Computed values

CdHgS2 (R3m), at 1.5 GPa | hybrid DFT (HSE06) | theoretical band gap: 1.1 eV